crystal, symmetry, case, method, remark, result
magnesium boronitride (Mg3BN3), "P4/mmm, No. 123", under 5 GPa, PET-OMAD-S (machine-learned potential), -, elastic constant C44 39.18 GPa; Poisson's ratio (Hill average) 0.287
MgScNO, Pmma, -, DFT-r2SCAN, -, hole mass (harmonic mean over directions) 0.577 m_e
GaAl5N5P, "P3m1, No. 156", under biaxial strain of +3% in the (0001) plane, DFT-HSE06, -, theoretical band gap 0.0 eV
FeIn2, "Fmmm, No. 69", -, DFT-r2SCAN, not the ground state, density of states within about 0.4 eV of the Fermi level 0.481 states/eV per atom; shear modulus (Hill average) 25.28 GPa; Young's modulus (Hill average) 66.60 GPa; highest zone-centre vibration of the computed cell 212.1 cm⁻¹; largest spin moment on one atom 2.686 μB; Poisson's ratio (Hill average) 0.317
Co2NbSi3, "P-4m2, No. 115", -, PET-OMat-S (machine-learned potential), without LO-TO splitting, highest zone-center phonon frequency 359 cm⁻¹
TiZr2V, "F-43m, No. 216", -, OFR2, doubtful, formation energy 0.1 eV per atom
W2Se2STe, Cm, -, r²SCAN+rVV10, doubtful, hole mass (harmonic mean over directions) 0.651 m_e
Ba2CuO2F, R-3m, +2% biaxial strain in the (0001) plane, r²SCAN+D3(BJ)-ATM, -, static dielectric constant 12
WNi4, I4/m, -1.2% uniaxial strain along [110], DFT-HSE06, -, "density of states within about 0.2 eV of the Fermi level 0.523 states/eV per atom; energy relative to the unstrained cell 1.247 meV/atom; uniaxial stress, positive in tension -2.872 GPa"
Rh2CuSi, "Fm-3m, No. 225", -, rev-vdW-DF2, -, density of states within about 0.2 eV of the Fermi level 0.413 states/eV per atom; mean Fermi velocity 5.005 10⁵ m/s
KSrIrH6, "F-43m, No. 216", -, DFT-PBEsol, -, bulk modulus 37 GPa
half-Heusler VCoSn, F-43m, -, DFT-r2SCAN, -, formation energy -0.1 eV per atom